{"formula": "HgZn3Se4", "sg": "Pmn21", "case": "Bi-for-Se substitution", "xc": "the study of a defect (r2SCAN+rVV10, against HSE06's band edges)", "defect's formation energy in mid-gap, under the growth that favours it [eV]": 2.70, "defect's formation energy in mid-gap on its cheapest site, under the growth that favours it [eV]": 2.70}
{"formula": "InAlN2", "sg": "Pna21", "case": "In vacancy", "xc": "the study of a defect (r2SCAN, against HSE06's band edges, with one trapped carrier's self-interaction removed)", "defect's formation energy in mid-gap, under the growth that favours it [eV]": 6.12}
{"formula": "zinc-blende magnesium telluride", "case": "Zn in an interstitial position", "xc": "the study of a defect (r2SCAN+rVV10, against HSE06's band edges)", "defect's formation energy in mid-gap, under the growth that favours it [eV]": 1.85, "interstitial's formation energy in mid-gap, from its element [eV]": 1.85}
{"formula": "orthorhombic lanthanum gallate", "sg": "Pnma", "case": "Li in an interstitial position", "xc": "the study of a defect (r2SCAN, against HSE06's band edges, with one trapped carrier's self-interaction removed)", "defect's formation energy in mid-gap, under the growth that favours it [eV]": 2.17, "interstitial's formation energy in mid-gap, from its element [eV]": 0.64}
{"formula": "verbeekite (palladium diselenide)", "case": "Zn in an interstitial position", "xc": "the study of a defect (r2SCAN, against HSE06's band edges)", "defect's formation energy in mid-gap, under the growth that favours it [eV]": 1.18, "interstitial's formation energy in mid-gap, from its element [eV]": -0.34}
{"formula": "Sr2PtTiO6", "sg": "I4/m", "case": "Be in an interstitial position", "xc": "the study of a defect (r2SCAN, against HSE06's band edges)", "defect's formation energy in mid-gap, under the growth that favours it [eV]": 3.59, "interstitial's formation energy in mid-gap, from its element [eV]": -1.53}
{"formula": "ZrSnO3", "sg": "R-3", "case": "Ni in an interstitial position", "xc": "the study of a defect (r2SCAN+rVV10, against HSE06's band edges)", "defect's formation energy in mid-gap, under the growth that favours it [eV]": 2.24, "interstitial's formation energy in mid-gap, from its element [eV]": 1.74}
{"formula": "ε-bismuth(III) oxide", "case": "Cu in an interstitial position", "xc": "the study of a defect (r2SCAN, against HSE06's band edges)", "defect's formation energy in mid-gap, under the growth that favours it [eV]": 1.00, "interstitial's formation energy in mid-gap, from its element [eV]": 1.00}
{"formula": "Hg4BeSe5", "sg": "I-4", "case": "Zn in an interstitial position", "xc": "the study of a defect (r2SCAN+rVV10, against HSE06's band edges)", "defect's formation energy in mid-gap, under the growth that favours it [eV]": 0.59, "interstitial's formation energy in mid-gap, from its element [eV]": -0.56}
{"formula": "moissanite-6H (silicon carbide)", "case": "Al-for-Si substitution", "xc": "the study of a defect (r2SCAN, against HSE06's band edges, with one trapped carrier's self-interaction removed)", "defect's formation energy in mid-gap, under the growth that favours it [eV]": 0.73}
{"formula": "In7AlSb8", "sg": "F-43m", "case": "C-for-Sb substitution", "xc": "the study of a defect (r2SCAN+rVV10, against HSE06's band edges)", "defect's formation energy in mid-gap, under the growth that favours it [eV]": 2.89}
{"formula": "anti-K2NiF4-type Ca4Bi2O", "case": "Sn-for-Bi substitution", "xc": "the study of a defect (r2SCAN+rVV10, against HSE06's band edges)", "defect's formation energy in mid-gap, under the growth that favours it [eV]": 0.25, "defect's formation energy in mid-gap on its cheapest site, under the growth that favours it [eV]": 0.25}
{"formula": "CdZnS2", "sg": "P-4m2", "case": "Ag-for-Cd substitution", "xc": "the study of a defect (r2SCAN, against HSE06's band edges, with one trapped carrier's self-interaction removed)", "defect's formation energy in mid-gap, under the growth that favours it [eV]": 0.37}
{"formula": "alumotantite (aluminium tantalate)", "case": "Co in an interstitial position", "xc": "the study of a defect (r2SCAN, against HSE06's band edges)", "defect's formation energy in mid-gap, under the growth that favours it [eV]": 0.79, "interstitial's formation energy in mid-gap, from its element [eV]": 0.79}
{"formula": "In2AlP3", "sg": "I-4m2", "case": "Mg-for-In substitution", "xc": "the study of a defect (r2SCAN, against HSE06's band edges)", "defect's formation energy in mid-gap, under the growth that favours it [eV]": 0.29, "defect's formation energy in mid-gap on its cheapest site, under the growth that favours it [eV]": 0.29}
{"formula": "Mg2InSbN4", "sg": "Pmn21", "case": "O-for-N substitution", "xc": "the study of a defect (r2SCAN, against HSE06's band edges)", "defect's formation energy in mid-gap, under the growth that favours it [eV]": 0.64}
{"formula": "HgCdSeS", "sg": "R3m", "case": "Zn in an interstitial position", "xc": "the study of a defect (r2SCAN, against HSE06's band edges)", "defect's formation energy in mid-gap, under the growth that favours it [eV]": 0.56, "interstitial's formation energy in mid-gap, from its element [eV]": -0.79}
{"formula": "Gd2S3-type Y2O3", "sg": "Pnma", "case": "interstitial As", "xc": "the study of a defect (r2SCAN, against HSE06's band edges)", "defect's formation energy in mid-gap, under the growth that favours it [eV]": 4.39, "interstitial's formation energy in mid-gap, from its element [eV]": 4.39}
{"formula": "monoclinic digallium triselenide", "case": "Be-for-Ga substitution", "xc": "the study of a defect (r2SCAN, against HSE06's band edges, with one trapped carrier's self-interaction removed)", "defect's formation energy in mid-gap, under the growth that favours it [eV]": 0.20, "defect's formation energy in mid-gap on its cheapest site, under the growth that favours it [eV]": 0.20}
{"formula": "CdSb2", "sg": "I4122", "case": "P in an interstitial position", "xc": "the study of a defect (r2SCAN+rVV10, against HSE06's band edges)", "defect's formation energy in mid-gap, under the growth that favours it [eV]": 0.94, "interstitial's formation energy in mid-gap, from its element [eV]": 0.75}
{"formula": "SrCaMgP2", "sg": "Cmc21", "case": "Li in an interstitial position", "xc": "the study of a defect (r2SCAN+rVV10, against HSE06's band edges)", "defect's formation energy in mid-gap, under the growth that favours it [eV]": -0.11, "interstitial's formation energy in mid-gap, from its element [eV]": -0.48}
{"formula": "AgCu3In4Te8", "sg": "P1", "case": "F in an interstitial position", "xc": "the study of a defect (r2SCAN+rVV10, against HSE06's band edges)", "defect's formation energy in mid-gap, under the growth that favours it [eV]": 0.50, "interstitial's formation energy in mid-gap, from its element [eV]": -2.88}
{"formula": "MgMo2O7", "sg": "P21/c", "case": "O vacancy", "xc": "the study of a defect (r2SCAN, against HSE06's band edges)", "defect's formation energy in mid-gap, under the growth that favours it [eV]": 1.40}
{"formula": "MgZnSn2As4", "sg": "I-4", "case": "Mn-for-Sn substitution", "xc": "the study of a defect (r2SCAN+rVV10, against HSE06's band edges)", "defect's formation energy in mid-gap, under the growth that favours it [eV]": 1.32}